DFT results

r²SCAN+rVV10 with HSE06 band edges run on monolayer PtSe₂ stacked on monolayer MoTeSe finished: ΔEc (PtSe₂ relative to MoTeSe) = 0.0766 eV
r²SCAN run on GaCo₆Ge [#123], (112)-oriented surface finished: work function = 4.89 eV
r²SCAN+rVV10 run on Pbca ZnAs(010)/Pbam PbZrO₃(011) junction, coincidence cell 2 finished: work of separation (WoS) = 1.04 J m⁻², minimum interfacial distance = 1.92 angstrom, dipole-induced potential shift at the interface = 0.851 eV
r²SCAN+rVV10 run on P63/mmc Sr(0001) on P63/m Ti3Se4(10-10), fit 3 finished: work of separation (WoS) = 1.43 J m⁻², minimum interfacial distance = 2.86 angstrom, contact potential difference Φ(Sr) − Φ(Ti₃Se₄) = -1.81 eV
r²SCAN+rVV10 run on P63/mmc MoS2(0001) on Pbam PbZrO3(100) finished: work of separation (WoS) = 0.297 J m⁻², minimum interfacial distance = 2.85 angstrom, dipole-induced potential shift at the interface = -0.0968 eV
r²SCAN+rVV10 run on Fm3̄m Pt(111)/R3̄m As(0001) junction, coincidence cell 2 finished: work of separation (WoS) = 2.02 J m⁻², minimum interfacial distance = 2.36 angstrom, contact potential difference Φ(Pt) − Φ(As) = 1.43 eV
r²SCAN+rVV10 with HSE06 band edges run on F4̄3m AlAs(110) on top of Ia3̄ Mg₃P₂(110) finished: ΔEv (AlAs relative to Mg₃P₂) = 0.867 eV, ΔEc (AlAs relative to Mg₃P₂) = 0.615 eV
r²SCAN+rVV10 run on I4/mmm SrGa₄(103)/Pnma NiGe(001) junction finished: work of separation (WoS) = 1.74 J m⁻², minimum interfacial distance = 2.44 angstrom, contact potential difference Φ(SrGa₄) − Φ(NiGe) = -0.515 eV
r²SCAN+rVV10 with HSE06 band edges run on P3̄m1 CaMg₂N₂(0001) on top of F4̄3m AgI(111)B finished: ΔEv (CaMg₂N₂ relative to AgI) = 1.39 eV, ΔEc (CaMg₂N₂ relative to AgI) = 2.42 eV
r²SCAN+rVV10 run on Im-3m Mo(110) on Pca21 ZrO2(100), fit 3 (remark: this method failed a lab check: work of separation) finished: work of separation (WoS) = 2.16 J m⁻²
r²SCAN+rVV10 run on R3m MoS₂(0001)/R3̄m Ba₃V₂O₈(0001) junction finished: work of separation (WoS) = 0.326 J m⁻², minimum interfacial distance = 3.52 angstrom, dipole-induced potential shift at the interface = 0.631 eV
r²SCAN+rVV10 run on C2/m In₂Si₂O₇(010)/R3̄c Ba₃W₂O₉(112̄3) junction finished: work of separation (WoS) = 1.05 J m⁻², minimum interfacial distance = 2.01 angstrom, dipole-induced potential shift at the interface = 0.635 eV